Computed values

zinc-blende BiTl (110), 4.8 Å film by rVV10 (remark: doubtful: it includes the strain energy of another functional's geometry) → surface energy 0.29 J/m2
trigonal NbS7SeW3 [#156] by PBE+D3(BJ) → density of states within about 0.4 eV of the Fermi level 0.190 states/eV per atom
orthorhombic O4SiTi [#65], vanadium at the Ti position, 1 in 4 by r2SCAN+rVV10 → net spin moment of the cell 1 μB, largest spin moment on one atom 0.894 μB
NaFeO2 [R-3m], (11-20) surface, 5.7 Å film by r²SCAN → net moment 1.25 μB/atom
orthorhombic AsBi2Ga3 [#44] by PBE+D4 (remark: doubtful: it includes the strain energy of another functional's geometry) → energy of formation -0.02 eV/atom
Ga3STe2, freestanding sheet by PET-MAD-S 1.6 (machine-learned potential) → energy of formation -0.52 eV/atom
orthorhombic ordered K0.5Rb1.5HgO2 [#38] by PBE → bulk modulus 24 GPa
orthorhombic CCsNS (100) [#62], 11.9 Å film by PBEsol → mean distance to the nearest neighbour 1.780 Å, distance between the film's outermost nuclei 11.54 Å, shortest distance between two atoms 1.191 Å
monoclinic ordered SnSi1.5Ge1.5C [#8], neutral point defect Sn_Ge (next to 3 Si), 30-atom cell, from the pure elements by PET-OMAD-S (machine-learned potential) → defect formation energy 0.83 eV
orthorhombic GaNbO4 [#26], neutral point defect V_Ga, 24-atom cell by PBEsol (remark: doubtful) → largest shift of a host atom 1.625 Å
TiSnO4 [I-4m2], (100) surface, 3.9 Å film by AM05 → calculated smallest direct gap 3.092 eV
trigonal CsMoO8ScW [#156] by MACE-MPA-0 (machine-learned potential) → volume 21.7 Å³/atom
InAlN2 [P3m1], C substituting for N (site 5 of 6), 5.56% C by HSE06 → calculated gap between filled and empty levels 0.000 eV, net spin moment of the cell 1 μB, largest spin moment on one atom 0.289 μB
orthorhombic ordered NbW0.5Mo0.5Se4 [#25], point defect Cl_Se (site 2 of 4), 1 in 16 by rev-vdW-DF2 → substitution energy -1.18 eV
BaAgNiP2 [I-4m2], (100) surface, 8.2 Å film by PBEsol → surface energy 0.67 J/m2
monoclinic ordered Ba0.5Sr0.5Rh2Ge2 [#12], neutral point defect V_Ge (site 2 of 2), 30-atom cell, from the pure elements by PET-OMat-S (machine-learned potential) → defect formation energy 2.35 eV
tetragonal ordered Hf0.5Ti0.5O2 [#113], neutral point defect V_Hf, 24-atom cell by PBEsol → mean outward shift of the defect site's first shell of neighbours 0.182 Å, largest shift of a host atom 0.511 Å
orthorhombic Cu3Zn [#47] by PBE (remark: doubtful) → mean Fermi velocity 9.523 10⁵ m/s
monoclinic Cl6Mg2Zn [#12], freestanding sheet, 1 layer by PBE+D3(BJ) → cleavage energy 0.20 J/m2
tetragonal Mg2OS (110) [#123], 4.9 Å film by PBE0@PBE → calculated smallest direct gap 5.171 eV
hexagonal NiPdSi [#189] by LDA → density of states within about 0.4 eV of the Fermi level 0.281 states/eV per atom
tetragonal ordered W0.25Mo0.75 (110) [#123], 6.7 Å film by PBE → work function 4.72 eV
monoclinic ordered Zr0.5Ti0.5VCo2Si2 [#6] by MACE-MPA-0 (machine-learned potential) → bulk modulus 190 GPa
monoclinic ordered NbWS0.5Se3.5 [#6], point defect Sb_Se (site 7 of 7), 14.3% Sb by GFN1-xTB (tight binding) → density of states within about 0.4 eV of the Fermi level 0.571 states/eV per atom
SSeZr, freestanding sheet by GLLB-SC → mean electron mass 0.43 m_e
orthorhombic N3VW2 (010) [#38], 5.7 Å film by PBE → work function 4.49 eV
Sn3Ge5 [Pm] by r²SCAN → lattice constant a 6.018 Å, lattice constant b 4.256 Å, lattice constant c 17.05 Å, β of the conventional cell 90.05 °
In2AlPAs2 [Cm], (010) surface, 6.2 Å film by RPBE → electron affinity 4.49 eV
trigonal AlIn2P3 (10-10) [#164], 13.2 Å film by PBEsol (remark: doubtful: it includes the strain energy of another functional's geometry) → surface energy 0.79 J/m2
GeSiP2 [Cm], sheet, 2 layers by HSE06@PBE → calculated smallest direct gap 1.349 eV
monoclinic O4RhRu (001) [#14], 7.7 Å film by PBE → work function 5.43 eV
rhombohedral BiSbTe3 [#160], freestanding sheet, 1 layer by PBE+D3(BJ) → electron affinity 4.28 eV